formula  symmetry  functional  nearest-neighbour Cu–Cl distance [Å]  nearest-neighbour Cu–Br distance [Å]  nearest-neighbour Cu–I distance [Å]  nearest-neighbour Cs–Cl distance [Å]
monoclinic CsCu2IBrCl  P21/m, #11  r2SCAN+rVV10  2.37  2.46  2.64  3.46